formula	theory	result
chemisorbed O on 1 ML Pt/Ag(111) strained by +3%	the mean of r2SCAN and BEEF-vdW	O adsorption energy at 1/4 ML -1.89 eV; O adsorption energy from 1/4 to 1/2 ML -1.20 eV; O adsorption energy from 1/2 to 1 ML 0.386 eV; upright O vibration at 1/4 ML 301 cm⁻¹; energy of swapping the top two layers under oxygen 0.36 eV/atom
(11-23) grain boundary of ruthenium	LDA (VASP, on a learned potential's structure)	boundary energy 2.10 J/m²
Sn replacing Si in the amorphous layer at the Ti0.62Si0.38/Si interface (site 8, 9-fold Ti coordination, sample 4)	PET-MAD (a learned potential, unrelaxed)	segregation energy from the bulk 0.176 eV
interfacial As diffusion step along O-Si⁴⁺-O in thick Si(001)/SiO2 (model F, site 22, θ(Si-O-Si) = 151° and 124°, strain +4.0%)	PET-MAD (a learned potential)	formation energy relative to the atom in crystalline Si 3.64 eV; energy change in the hop 0.637 eV
P substituting for Si on the film side of the interface between Si and amorphous Ti0.50Si0.50 (sample 14, site 11, coordinated by 8 Ti and 1 Si)	HSE06 (our DFT code, unrelaxed)	segregation energy from the bulk -1.26 eV; shift of the electron barrier -0.0152 eV
N hopping along Si¹⁺-Al(for Si³⁺)-O at a Si(111)/SiO2 interface, model A (entry 29: Si-Si 2.34 Å, Si-O-Si 136°) at -1.2% strain	PET-MAD (a learned potential)	formation energy relative to the atom in crystalline Si -2.87 eV; energy change in the hop 6.75 eV
CF2 inserting at F3Si-OSiF3	OrbMol (a learned potential, on PBE0 structures)	barrier 0.662 eV; reaction energy -0.584 eV
O-Si(IV)-O pathway for oxygen transport in amorphous SiO2 (structure A, around site 79, 137° and 138° Si-O-Si linkages)	PET-MAD (a learned potential)	energy change in the hop -0.219 eV; migration barrier 1.85 eV